Computed values

Os [P63/mmc], interstitial H, most stable site, H next to 6 Os | r2SCAN | H Bader charge -0.15 e | volume of the H atom's Bader basin 2.2 Å3
single hydrogen atom at an oxygen vacancy site in a-InGaZnO4, q = 0, d(H–Ga) = 1.74 Å, d(H–Zn) = 1.79 Å, d_min(H···O) = 2.45 Å | r2SCAN (remark: a learned potential made the glass) | net Bader charge of H -0.51 e
excess hydrogen atom in a-WN, in one cell, at the highest saddle of the easiest endless path, with nearby atoms W 1.76, W 1.79, W 1.84, N 2.00 Å away | r2SCAN (remark: a learned potential made the glass) | q_Bader(H) -0.42 e | partial atomic volume Ω_H (rough estimate) 1.6 Å3 | max. host atom displacement (W moves most) 0.14 angstrom
purple plague [Fm-3m, no. 225], hydrogen in an interstitial position, energetically preferred site, H with 1 Au and 2 Al neighbors | r2SCAN | H Bader charge -0.61 e | volume of the H atom's Bader basin 6.6 Å3
an extra H atom in amorphous Ti37Al27C36, in one cell, at the highest saddle of the easiest endless path, with nearby atoms Al 1.69, Ti 1.86, Al 2.01 Å away | r2SCAN (remark: a learned potential made the glass) | q_Bader(H) -0.88 e | partial atomic volume Ω_H (rough estimate) 1.4 Å3 | max. host atom displacement (Al moves most) 0.49 angstrom
Ti2AlN [P63/mmc], H migration by the interstitial mechanism, at the highest saddle for diffusion in three dimensions, H next to 1 N | r2SCAN | H Bader charge 0.16 e | volume of the H atom's Bader basin 1.9 Å3
an O vacancy holding one H in amorphous In-Ga-Zn oxide (In:Ga:Zn = 4:2:3), charge 0, with H bonded to Zn at 1.58 Å, Ga at 1.79 Å, and 2.39 Å from the nearest O | r2SCAN (remark: a learned potential made the glass) | net Bader charge of H -0.44 e
H_O in a-GaZnO (Ga:Zn = 2:1), q = 0, d(H–Ga) = 1.63 Å, d(H–Zn) = 1.66 Å, d_min(H···O) = 2.55 Å | r2SCAN (remark: a learned potential made the glass) | net Bader charge of H -0.46 e
interstitial H in amorphous In-Ga-Zn oxide (In:Ga:Zn = 1:2:1), charge 0, with H bonded to Ga at 1.71 Å, and 2.25 Å from the nearest O | r2SCAN (remark: a learned potential made the glass) | net Bader charge of H -0.08 e
palladium silicide [P-62m, no. 189], hydrogen in an interstitial position, energetically preferred site, H with 4 neighboring Pd | r2SCAN | H Bader charge -0.07 e | volume of the H atom's Bader basin 3.0 Å3
Al [Fm-3m], interstitial H at the coherent twin boundary on (111) | r2SCAN (VASP) | Bader charge of H at the lowest-energy site in the fault -1.2 e | distance from H to its nearest Al neighbour at the most energetically favourable site in the fault 1.808 angstrom | net atomic charge of H from Bader analysis, far from the fault -1.2 e | shortest H–Al bond length far from the fault 1.847 angstrom | ΔV_rel at a site remote from the fault plane 3.9 Å3
diniobium nitride [P-31m, no. 162], H bound to the Nb vacancy, H coordinated by 3 Nb and 1 N | r2SCAN | H Bader charge -0.50 e | volume of the H atom's Bader basin 6.0 Å3
cobalt [P63/mmc, no. 194], cleavage fracture along a (0001) sheet of H_i defects, Γ_H = 6.37 nm⁻² (1 per 3 primitive 2D cells), cell charge q = 0, cut between atomic planes spaced by 1.98 Å, post-cleavage state with H on the geometry-optimized surface | PBEsol | H Bader charge -0.26 e | nearest H–Co separation 1.723 angstrom | vertical position of H with respect to the outermost host atom (positive outward) 0.97 angstrom | H site moment, m(H) 0.02 μB
Ti2AlC [P63/mmc], interstitial H, most stable site, H next to 1 Al and 3 Ti | r2SCAN | H Bader charge -0.92 e | volume of the H atom's Bader basin 6.8 Å3
excess hydrogen atom in a-TiN, most stable site in one supercell, with Ti atoms at 1.85, 1.90 and 1.91 Å | r2SCAN (remark: a learned potential made the glass) | q_Bader(H) -0.56 e | partial atomic volume Ω_H (rough estimate) 0.5 Å3 | max. host atom displacement (Ti moves most) 0.04 angstrom
H_O in a-SnZnO (Sn:Zn = 1:2), 0 charge state, H coordinated by three Zn (1.65, 1.72, 2.21 Å) and 2.48 Å from the closest O | r2SCAN (remark: a learned potential made the glass) | net Bader charge of H -0.40 e
titanium monosilicide [Pnma, no. 62], hydrogen diffusing interstitially, highest TS for [010] diffusion, H coordination: 1 Si + 2 Ti | r2SCAN | H Bader charge -0.71 e | volume of the H atom's Bader basin 5.1 Å3
V_OH defect (one H inside an O vacancy) in a-In-Ga-Zn-O with In:Ga:Zn = 2:1:1, q = 0, d(H–Zn) = 1.67 Å, d(H–In) = 1.83 Å, d_min(H···O) = 2.32 Å | r2SCAN (remark: a learned potential made the glass) | net Bader charge of H -0.46 e
H_O in a-InGaO (In:Ga = 1:2), charge: 0, H–Ga bonds: 1.70 Å and 1.76 Å, nearest O to H: 2.37 Å | r2SCAN (remark: a learned potential made the glass) | net Bader charge of H -0.52 e
an extra H atom in amorphous Ir45Ta55, in one cell, at the highest saddle of the easiest endless path, with nearby atoms Ir 1.68, Ta 1.88, Ta 1.91 Å away | r2SCAN (remark: a learned potential made the glass) | q_Bader(H) -0.47 e | partial atomic volume Ω_H (rough estimate) 4.0 Å3 | max. host atom displacement (Ir moves most) 0.28 angstrom
tungsten carbide [P-6m2, no. 187], hydrogen diffusing interstitially, highest saddle point on the [001] migration path, H adjacent to 1 C | r2SCAN | H Bader charge 0.10 e | volume of the H atom's Bader basin 1.9 Å3
excess hydrogen atom in a-Pd78Cu6Si16, most stable site in one supercell, with Pd atoms at 1.81, 1.83, 1.86 and 2.23 Å | r2SCAN (remark: a lowest site has an imaginary mode, so a lower one may exist; a learned potential made the glass) | q_Bader(H) -0.07 e | partial atomic volume Ω_H (rough estimate) 2.4 Å3 | max. host atom displacement (Pd moves most) 0.05 angstrom
excess hydrogen atom in a-Mo2C, top of the lowest-barrier long-range migration path in one cell, molybdenum neighbors at 1.75, 1.80 and 1.81 Å | r2SCAN (remark: a learned potential made the glass) | q_Bader(H) -0.43 e | partial atomic volume Ω_H (rough estimate) 2.6 Å3 | max. host atom displacement (Mo moves most) 0.11 angstrom
H_O in a-InWO (In:W = 14:1), q = 0, d(H–W) = 1.88 Å, d(H–In) = 2.10 Å, d_min(H···O) = 2.28 Å | r2SCAN (remark: a learned potential made the glass) | net Bader charge of H -0.39 e